When WS2 monolayer in contact with Cu3Au (111) is calculated with r2SCAN+rVV10, the unrelaxed separation energy per unit area is 0.817 J/m^2, the interface distance d is 2.437 Å, the WF of the contact is 4.738 eV and the change in E_vac after adding the 2D layer is -0.234 eV.
We ran r2SCAN with HSE06 band edges on the MoPt2Si3/SiGe (110) contact (remark: this method failed its lab check) and found that its barrier height Φ_Bn is 0.80 eV and its barrier height Φ_Bp is 0.24 eV.
When P-4m2 InGaP2(100) [zincblende (110)] on C2/m HgCdO2(11-1) is calculated with r2SCAN+rVV10 with HSE06 band edges, the VBO (InGaP2 − HgCdO2) is 1.41 eV and the CBO (InGaP2 − HgCdO2) is 1.34 eV.
We ran HSE06 with r2SCAN's spin-orbit shift on 1L-WSTe/1L-WSeS and found that its computed energy gap of WSeS is 1.904 eV and its computed energy gap of WSTe is 1.649 eV.
When Ga in place of Si at the interface of NiSi2(111) on Si(111), type B (1.95×10¹⁴ per cm²) is calculated with DFT-r2SCAN (remark: an idealized interface; this method failed its lab check), the energy of segregation from the silicon interior to the interface is -0.61 eV, the E_seg (relative to bulk NiSi2) is 0.48 eV, the ΔE for impurity transfer (bulk Si → bulk NiSi2) is -1.09 eV and the change in electron barrier height upon doping is 0.04 eV.
We ran r2SCAN+rVV10 with dielectric-dependent hybrid r2SCAN band edges on P-4m2 AlInAs2(100) [zincblende (110)] on P-4m2 InGaP2(112) [zincblende (110)], fit 4 (remark: not checked against measurements) and found that its VBO (AlInAs2 − InGaP2) is 0.26 eV and its CBO (AlInAs2 − InGaP2) is -0.04 eV.
We ran r2SCAN+rVV10 on the CuZn (110)–Al-terminated LiAlO2 (101) interface (remark: this method failed a lab check: a work of adhesion's change between two substrates) and found that its work of interfacial separation per unit area is 1.20 J/m^2, its adhesion work (no more than twice the surface energy of the metal) is 1.20 J/m^2 and its equilibrium contact angle is 105 deg.
We ran DFT-r2SCAN on O in place of N at the interface of AlN on GaN(0001) (2.85×10¹⁴ per cm²) and found that its relative energy (N site in bulk-like GaN vs. main interface site) is -0.14 eV, its energy change on moving the dopant from the main interface site to the N site in the sixth atomic layer on the GaN side is -0.06 eV, its energy on the N site in the fourth atomic layer of GaN relative to the main interface site is 0.00 eV, its ΔE (substituting for N in GaN atomic layer 2, relative to the main interface site) is 0.09 eV, its energy on the N site in the first atomic layer of AlN relative to the main interface site is 0.29 eV and its relative energy (N site in bulk-like AlN vs. main interface site) is 0.46 eV.
We ran DFT-HSE06 on F-43m CuBr(100) on F-43m AlP(100), fit 2 (remark: this method missed its lab check) and found that its VBO (CuBr − AlP) is 0.61 eV and its CBO (CuBr − AlP) is 0.53 eV.
When the Sn (100)–Sc2O3 (110) interface is calculated with r2SCAN+rVV10, the interface spacing is 2.31 Å.
When orthorhombic AuSn4 (010) deposited on tetragonal PdS (001) is calculated with r2SCAN+rVV10 (remark: this method failed a lab check: work of separation), the interface separation energy is 1.60 J/m^2.
We ran a dielectric-dependent hybrid with spin–orbit coupling on a KTaO3/Pb0.5Ca0.5SnO3 heterostructure, pseudomorphic on KTaO3(001) (remark: this method failed a lab check: barrier for electrons) and found that its CBO (Pb0.5Ca0.5SnO3 − KTaO3) is 0.386 eV.
We ran r2SCAN with HSE06's opening on the amorphous-SiO2/mostly crystalline HfO2 interface with an oxide layer of Ca and Y in a 50:50 ratio (remark: a learned potential made the glass) and found that its computed E_g(slab) is 4.910 eV.
When the cubic GeTe (110)/cubic Y2O3 (110) heterojunction is calculated with r2SCAN+rVV10 with HSE06 band edges, the VBO (GeTe − Y2O3) is 2.94 eV and the CBO (GeTe − Y2O3) is -2.46 eV.
We ran r2SCAN+rVV10 on P63/mmc GaS(0001) on P6322 SrTa4O11(11-20) and found that its minimum interfacial distance is 2.78 Å.
When MoSe2 monolayer in contact with HfN (100) is calculated with r2SCAN+rVV10 with HSE06 band edges (remark: this method failed a lab check: a barrier's change between two contacts, against spectra), the barrier height Φ_Bn is 0.461 eV and the barrier height Φ_Bp is 1.344 eV.